Calculated properties

## cubic Au in #225, gold vacancy at a coherent twin boundary with (111) as the twin plane, vs. its position in the bulk host
RPBE on rescaled r2SCAN geometries (VASP) results
remark: not checked against measurements
E_seg (hexagonal stacking, 0.0 Å from the fault midplane): 0.029 eV
relative energy of the site with local cubic stacking at a distance of 2.4 Å from the middle of the fault: 0.014 eV